First-principles data

According to r2SCAN, tetragonal Y3Mg (P4/mmm) has an interband ε2 (3 eV) of 9.5 and an interband ε2 (5 eV) of 3.7.
According to r²SCAN+rVV10, monoclinic La4RhPTe2 (P2/m) has an interband ε2 (3 eV) of 9.3 and an interband ε2 (5 eV) of 9.9.
At the r²SCAN+rVV10 level, HgCdTeSe (R3m) shows an interband ε2 (3 eV) of 7.3 and an interband ε2 (5 eV) of 7.9.
According to r2SCAN, Au4Si (Im-3m) has an interband ε2 (3 eV) of 5.9 and an interband ε2 (5 eV) of 5.5.
At the r2SCAN level, tetragonal Zr2N (I41/amd) shows an interband ε2 (0.5 eV) of 33, an interband ε2 (0.75 eV) of 36, an interband ε2 (1 eV) of 34, an interband ε2 (1.25 eV) of 30, an interband ε2 (1.5 eV) of 28 and an interband ε2 (2 eV) of 18.
At the r2SCAN level, tetragonal Ti4TaCo5 (P4/mmm) shows an interband ε2 (0.5 eV) of 41, an interband ε2 (0.75 eV) of 31, an interband ε2 (1 eV) of 14, an interband ε2 (1.25 eV) of 14, an interband ε2 (1.5 eV) of 15 and an interband ε2 (2 eV) of 19.
At the r2SCAN level, Sr2MgZn3Ge4 (P-4m2) shows an interband ε2 (3 eV) of 22 and an interband ε2 (5 eV) of 7.0.
At the r2SCAN level, CsCl-type IrGa (Pm-3m) shows an interband ε2 (3 eV) of 14 and an interband ε2 (5 eV) of 6.7.
At the r2SCAN level, tetragonal Au2ZnAl (P4mm) shows an interband ε2 (3 eV) of 16 and an interband ε2 (5 eV) of 4.4.
According to r2SCAN, tetragonal Y5Mg4Ga (P4/mmm) has an interband ε2 (0.5 eV) of 47, an interband ε2 (0.75 eV) of 26, an interband ε2 (1 eV) of 30, an interband ε2 (1.25 eV) of 24, an interband ε2 (1.5 eV) of 23 and an interband ε2 (2 eV) of 16.
According to r²SCAN+rVV10, Nb2NiTe2Se4 (C2/m) has an interband ε2 (0.5 eV) of 17, an interband ε2 (0.75 eV) of 6.5, an interband ε2 (1 eV) of 9.4, an interband ε2 (1.25 eV) of 9.8, an interband ε2 (1.5 eV) of 11 and an interband ε2 (2 eV) of 11.
According to r2SCAN, triclinic Mg7Ga2Al2 (P-1) has an interband ε2 (0.5 eV) of 96, an interband ε2 (0.75 eV) of 73, an interband ε2 (1 eV) of 62, an interband ε2 (1.25 eV) of 55, an interband ε2 (1.5 eV) of 51 and an interband ε2 (2 eV) of 30.